Compound, Symmetry, Case, Method, Ionization potential [eV]
RbSTl, C2/m, "(110) facet, 4.2 Å slab", DFT (LDA), 3.83
GeSe3Sr, C2/m, "(001) facet, 4.7 Å slab", DFT (LDA), 5.45